First-principles data

With PET-MAD-S 1.6 (machine-learned potential), we obtain for ordered PtS1.75Te0.25 [R3m] (fixed Mo4S7Te cell) a lowest zone-centre optic mode frequency (negative when imaginary) of 89.22 cm^-1. Calculations on Nb5Pb3 [Cmmm] with HSE06 yield a computed band-gap energy of 0.00 eV. Calculations on HgYAuGa [F-43m] (on the lattice of MgYAuGa) with r2SCAN yield a lowest zone-centre optic mode frequency (negative when imaginary) of 84.03 cm^-1. With r2SCAN, we obtain for NiW3B4 [Cm] (under +1.8% shear between [100] and [010]) a computed band-gap energy of 0.00 eV. With PBEsol, we obtain for Ba3Sr2SnS6 [C2] (remark: doubtful) a harmonic mean of the directional hole effective masses of 1.324 m₀. Calculations on W2Nb2Ge3Si5 [P4mm] with WC yield a computed band-gap energy of 0.00 eV. With PET-OMAD-S (machine-learned potential), we obtain for K2CdBr2Cl2 [C2/m] (remark: without LO-TO splitting) a maximum zone-center phonon frequency (no LO-TO splitting) of 229 cm^-1. Calculations on ScZn3AlO6 [R3m] with PBEsol yield a bulk modulus B_0 of 169 GPa. With r2SCAN, we obtain for ordered Al0.25Ga0.75S [C2] a harmonic mean of the directional hole effective masses of 0.669 m₀. With PBEsol, we obtain for Mg3In2 [P-3m1] a computed band-gap energy of 0.00 eV. Calculations on rutile SnO2 [P42/mnm] (uniaxial strain ε = +1.6% along [110]) with HSE06 yield a mean strain normal to the load axis of -0.197 %. With r2SCAN, we obtain for Ga3AlPAs3 [R3m] (remark: without LO-TO splitting) a maximum zone-center phonon frequency (no LO-TO splitting) of 384 cm^-1. Calculations on Hf2ZrSe2Te4 [P3m1] (uniaxial ε_[11-20] = +1.6%, ε_⊥ = 0) with rVV10 yield a DOS near E_F (about ±0.2 eV) of 0.222 states/eV per atom, a strain energy E_s of 1.644 meV atom⁻¹ and a longitudinal stress in uniaxial tension (+) or compression (−) of 1.204 GPa. With r2SCAN, we obtain for WZrC2 [P-6] a computed band-gap energy of 0.00 eV. Calculations on ReNi5 [P-62m] with PET-OMat-S (machine-learned potential) yield a formation energy from the elements of -0.02 eV/atom. With PET-OMat-S (machine-learned potential), we obtain for InGa2P2As [I-4m2] (at 6 GPa) a mean atomic volume of 21.8 A^3/atom.